DFT results

1. SF$_{6}$ adsorbed on a bare anatase TiO$_{2}$(101) slab, coverage 0.86 per nm², intact: rev-vdW-DF2//r2SCAN+rVV10 (remark: not checked against measurements) adsorption energy (negative if bound) -0.23 eV
2. Al(N(CH$_{3}$)$_{2}$)Cl$_{2}$ adsorbate on Al$_{3}$Ti(110) with Al termination: optB88-vdW//rev-vdW-DF2 (remark: the same calculation in rev-vdW-DF2 missed its lab check) adsorption energy E$_{ads}$ (negative = bound) -2.48 eV, formation energy referenced to solid Al and gas-phase CH$_{4}$, NH$_{3}$, HCl and H$_{2}$ -3.32 eV
3. SiF$_{2}$ adsorbate on Ru/Si-terminated RuSi(110) in the CsCl structure: optB88-vdW//rev-vdW-DF2 (remark: the same calculation in rev-vdW-DF2 missed its lab check) adsorption energy E$_{ads}$ (negative = bound) -2.26 eV, ΔE$_{form}$ with HF, SiH$_{4}$ and H$_{2}$ gases as the energy reference -3.46 eV
4. atomic H adsorbed on bare Ru(0001), coverage 0.99 per nm²: rev-vdW-DF2 (remark: the same calculation in r2SCAN+rVV10 missed its lab check) adsorption energy (negative if bound) -3.05 eV, adsorption energy using one-half the total energy of free H$_{2}$ as the zero -0.62 eV
5. F$_{2}$-adsorbed hydroxylated m-HfO$_{2}$ ($\bar{1}$11) surface, 2.3 bridging and 2.3 terminal OH groups/nm², coverage 0.76 per nm², intact: r2SCAN+rVV10 (remark: not checked against measurements; at best metastable, as a reacted form is lower in r2SCAN+rVV10) adsorption energy (negative if bound) -0.25 eV
6. AlCl adsorbed on Al/Sc-terminated Al3Sc(111): optB88-vdW//rev-vdW-DF2 (remark: the same calculation in rev-vdW-DF2 missed its lab check) adsorption energy E$_{ads}$ (negative = bound) -1.95 eV, E$_{form}$ (ref. Al(s), HCl(g), H$_{2}$(g)) -1.75 eV
7. TaCl$_{5}$ on pristine cubic (bixbyite) Y$_{2}$O$_{3}$(111), coverage 0.52 per nm², intact: HSE06-D3//r2SCAN+rVV10 (remark: not checked against measurements) adsorption energy (negative if bound) -4.47 eV
8. CF$_{2}$/TiN(100) adsorption system with a bare substrate, coverage 0.86 per nm², intact: r2SCAN+rVV10 (remark: this method missed its lab check) adsorption energy (negative if bound) -2.41 eV
9. CO on 4H-SiC(0001) terminated by one H atom per surface Si atom, coverage 1.02 per nm², intact: ωB97M-V//r2SCAN+rVV10 (remark: not checked against measurements) adsorption energy (negative if bound) -0.09 eV
10. ZnEt2 adsorbed on a free monolayer of WS2, coverage 0.72 per nm², intact: RPBE-D3//r2SCAN+rVV10 (remark: not checked against measurements) adsorption energy (negative if bound) -0.63 eV
11. TiF$_{3}$(ads) on TiSi$_{2}$(111) (C54 phase, Si termination) with a precoverage of 8.8 Si/nm², 1.36 nm² cell: optB88-vdW//rev-vdW-DF2 (remark: the same calculation in rev-vdW-DF2 missed its lab check on clean surfaces) adsorption energy E$_{ads}$ (negative = bound) -1.65 eV, change in adsorption energy relative to the clean surface (positive = weaker binding) 0.14 eV
12. Ru(EtCp)2 adsorbed on amorphous Si3N4 with 4.3 NH2 and 4.3 NH per nm², coverage 0.86 per nm², intact: HSE06-D3//r2SCAN+rVV10 (remark: not checked against measurements; one small patch, and a learned potential made the glass; the surface is metastable, as it has a lower form) adsorption energy (negative if bound) -1.05 eV
13. Mo(C$_{6}$H$_{6}$)$_{2}$ adsorbed on α-cristobalite SiO$_{2}$(101) with 2.4 × 10¹⁴ OSiMe3 and 2.4 × 10¹⁴ OH per cm², coverage 0.61 per nm², intact: HSE06-D3//r2SCAN+rVV10 (remark: not checked against measurements; one of several forms of this termination) adsorption energy (negative if bound) -0.58 eV
14. benzene adsorbed on a free monolayer of MoS2, coverage 0.72 per nm², intact: r2SCAN+rVV10 (remark: not checked against measurements) adsorption energy (negative if bound) -0.50 eV
15. SiF2 adsorbed on Co/Si-terminated CoSi2(110): rev-vdW-DF2 (remark: this method missed its lab check) adsorption energy E$_{ads}$ (negative = bound) -1.94 eV, ΔE$_{form}$ with HF, SiH$_{4}$ and H$_{2}$ gases as the energy reference -3.03 eV
16. ZnMe2 adsorbed on bare Ge(100), with buckled dimers (p(2×2)), coverage 0.78 per nm², intact: ωB97M-V//r2SCAN+rVV10 (remark: the same calculation in r2SCAN+rVV10 missed its lab check; at best metastable, as a reacted form is lower in r2SCAN+rVV10) adsorption energy (negative if bound) -0.78 eV